First-principles data

[r2SCAN on r2SCAN+rVV10 geometries] bare W(110), surface W atom (bonded to 10 W, and to 2 O of the adsorbate; 0.1 Å above the adsorbate-free surface's top heavy atom; one of 2 alike) beside reacted O3 (split into 3 × O (on W)), coverage 0.88 per nm² (remark: other products may be lower): net Bader charge of the tungsten atom in the ground state = 0.60 e, Bader charge on W in the core-hole state, including the charge of the hole = 0.06 e